DFT results

Q: What does r²SCAN ΔSCF on r²SCAN+rVV10 geometries give for a surface Ir atom (bonded to 9 Ir, and to Ta of the adsorbate; 1.2 Å below the adsorbate-free surface's top heavy atom) beside reacted TaCl5 (split into Cl4Ta (on Ir and O) and Cl (on Ir)) on (111) surface of iridium with 25% of its fcc hollows occupied by oxygen in a 2×2 superstructure (θ = 0.98 nm⁻²) (remark: its lab check passed, but had no case like this; other products may be lower)?
A: The Ir 4f7/2 BE (vs. E$_F$, one-point calibration to experiment) is 60.49 eV, the binding energy offset of the iridium 4f7/2 photoemission peak from the substrate's own peak is -0.32 eV, the initial-state contribution to the substrate-referenced iridium 4f7/2 binding-energy shift is -0.44 eV and the core-hole screening contribution to the Ir 4f7/2 BE shift relative to the substrate signal is 0.12 eV.